First-principles data

DFT (r2SCAN) run on Fe4WTa (F-43m, No. 216) finished: formation energy = 0.02 eV/atom